First-principles data

formula  space group  theory  remark  result
MgPt3Zn2  P4/mmm  r2SCAN meta-GGA  -  elastic stiffness C11 294 GPa; elastic stiffness C12 88.2 GPa; elastic stiffness C13 148 GPa; elastic stiffness C33 213 GPa; elastic stiffness C44 88.4 GPa; elastic stiffness C66 64.8 GPa
Ba$_{4}$TiN$_{4}$  P$\bar{1}$, No. 2  r2SCAN meta-GGA  -  elastic stiffness C11 98.4 GPa; elastic stiffness C12 39.1 GPa; elastic stiffness C13 48.8 GPa; elastic stiffness C22 85.7 GPa; elastic stiffness C23 49.8 GPa; elastic stiffness C33 96.4 GPa
MnPdIrO$_{6}$  P$\bar{3}$1c, No. 163  r2SCAN+U  -  elastic stiffness C11 255 GPa; elastic stiffness C12 92.5 GPa; elastic stiffness C13 61.0 GPa; elastic stiffness C33 119 GPa; elastic stiffness C44 55.6 GPa; elastic stiffness C15 -28.5 GPa
TaMn2Fe5  I4/mmm  r2SCAN meta-GGA  elastically unstable  elastic stiffness C11 153 GPa; elastic stiffness C12 227 GPa; elastic stiffness C13 74.9 GPa; elastic stiffness C33 267 GPa; elastic stiffness C44 72.3 GPa; elastic stiffness C66 163 GPa
Sr$_{2}$ZnGa$_{3}$  Cm, No. 8  r2SCAN meta-GGA  -  elastic stiffness C11 91.1 GPa; elastic stiffness C12 25.9 GPa; elastic stiffness C13 15.6 GPa; elastic stiffness C22 102 GPa; elastic stiffness C23 27.8 GPa; elastic stiffness C33 90.1 GPa
Y$_{2}$NiZnSi$_{2}$  Pmm2, No. 25  r2SCAN meta-GGA  -  elastic stiffness C11 137 GPa; elastic stiffness C12 57.9 GPa; elastic stiffness C13 57.6 GPa; elastic stiffness C22 207 GPa; elastic stiffness C23 75.7 GPa; elastic stiffness C33 206 GPa
MgNb$_{5}$O$_{8}$  P4/m, No. 83  r2SCAN meta-GGA  elastically unstable  elastic stiffness C11 260 GPa; elastic stiffness C12 170 GPa; elastic stiffness C13 80.4 GPa; elastic stiffness C33 508 GPa; elastic stiffness C44 25.7 GPa; elastic stiffness C66 -18.7 GPa
Sr$_{2}$NiAuSn$_{4}$  Amm2, No. 38  r2SCAN meta-GGA  -  elastic stiffness C44 23.4 GPa; elastic stiffness C55 37.2 GPa; elastic stiffness C66 31.5 GPa
TlFeTeO$_{6}$  P$\bar{3}$1c, No. 163  r2SCAN+U  -  elastic stiffness C11 272 GPa; elastic stiffness C12 136 GPa; elastic stiffness C13 95.3 GPa; elastic stiffness C33 175 GPa; elastic stiffness C44 48.3 GPa; elastic stiffness C15 2.7 GPa
Cu$_{3}$PSe$_{4}$  Pmn2$_{1}$, No. 31  r2SCAN meta-GGA  -  elastic stiffness C11 111 GPa; elastic stiffness C12 55.0 GPa; elastic stiffness C13 40.2 GPa; elastic stiffness C22 114 GPa; elastic stiffness C23 42.7 GPa; elastic stiffness C33 146 GPa
Ba$_{4}$Pd$_{3}$Si  Pmm2, No. 25  r2SCAN meta-GGA  -  elastic stiffness C11 53.8 GPa; elastic stiffness C12 22.9 GPa; elastic stiffness C13 20.2 GPa; elastic stiffness C22 51.4 GPa; elastic stiffness C23 27.2 GPa; elastic stiffness C33 28.0 GPa
Sc2Rh3Zn2  C2/m  r2SCAN meta-GGA  -  elastic stiffness C46 9.9 GPa